tetragonal La2ZnGa4Al3 (P-4m2)
functional: DFT-r2SCAN
avg. Bader vol. (La): 23.4 Å³
avg. Bader vol. (Zn): 17.8 Å³
avg. Bader vol. (Ga): 25.4 Å³
avg. Bader vol. (Al): 12.4 Å³

MnFe5Co6 (Immm)
functional: DFT-r2SCAN
avg. Bader vol. (Mn): 10.7 Å³
avg. Bader vol. (Fe): 11.0 Å³
avg. Bader vol. (Co): 12.1 Å³

YRuIrSi2 (I-4m2)
functional: DFT-r2SCAN
avg. Bader vol. (Y): 14.5 Å³
avg. Bader vol. (Ru): 19.0 Å³
avg. Bader vol. (Ir): 22.8 Å³
avg. Bader vol. (Si): 13.0 Å³

cubic Sb5Se8 (F-43m)
functional: r2SCAN+rVV10
avg. Bader vol. (Sb): 23.4 Å³
avg. Bader vol. (Se): 35.7 Å³

monoclinic LaTaON2 (P21/c)
functional: DFT-r2SCAN
avg. Bader vol. (La): 18.0 Å³
avg. Bader vol. (Ta): 9.4 Å³
avg. Bader vol. (O): 11.7 Å³
avg. Bader vol. (N): 13.4 Å³

tetragonal Ca5Pt2Sb (I4/mcm)
functional: DFT-r2SCAN
avg. Bader vol. (Ca): 16.2 Å³
avg. Bader vol. (Pt): 40.6 Å³
avg. Bader vol. (Sb): 57.9 Å³

tetragonal HfZrMnRh (P4mm)
functional: DFT-r2SCAN
avg. Bader vol. (Hf): 13.8 Å³
avg. Bader vol. (Zr): 13.8 Å³
avg. Bader vol. (Mn): 17.2 Å³
avg. Bader vol. (Rh): 21.2 Å³

trigonal PaZrI6 (P-31m)
functional: r2SCAN+rVV10
avg. Bader vol. (Pa): 23.2 Å³
avg. Bader vol. (Zr): 16.0 Å³
avg. Bader vol. (I): 47.9 Å³

Ca2IrAl3 (R-3m)
functional: DFT-r2SCAN
avg. Bader vol. (Ca): 13.4 Å³
avg. Bader vol. (Ir): 35.3 Å³
avg. Bader vol. (Al): 18.0 Å³

monoclinic Ba2CeCo2O6 (C2/m)
functional: r2SCAN+U
avg. Bader vol. (Ba): 24.2 Å³
avg. Bader vol. (Ce): 15.7 Å³
avg. Bader vol. (Co): 12.7 Å³
avg. Bader vol. (O): 15.2 Å³

YMnFe4 (F-43m)
functional: DFT-r2SCAN
avg. Bader vol. (Y): 14.2 Å³
avg. Bader vol. (Mn): 15.2 Å³
avg. Bader vol. (Fe): 15.1 Å³

tetragonal Cs3MgH5 (I4/mcm)
functional: DFT-r2SCAN
avg. Bader vol. (Cs): 40.0 Å³
avg. Bader vol. (Mg): 7.2 Å³
avg. Bader vol. (H): 18.8 Å³

triclinic C6H9N5Pd (P-1)
functional: r2SCAN+rVV10
avg. Bader vol. (Pd): 17.4 Å³
avg. Bader vol. (C): 8.8 Å³
avg. Bader vol. (N): 16.6 Å³
avg. Bader vol. (H): 5.1 Å³

SmMnSbO (P4/nmm)
functional: DFT-r2SCAN
avg. Bader vol. (Sm): 17.4 Å³
avg. Bader vol. (Mn): 15.0 Å³
avg. Bader vol. (Sb): 35.5 Å³
avg. Bader vol. (O): 13.5 Å³

TeSe (I4/mmm)
functional: r2SCAN+rVV10
avg. Bader vol. (Te): 28.1 Å³
avg. Bader vol. (Se): 26.4 Å³

YSc (Cm)
functional: DFT-r2SCAN
avg. Bader vol. (Y): 29.2 Å³
avg. Bader vol. (Sc): 25.7 Å³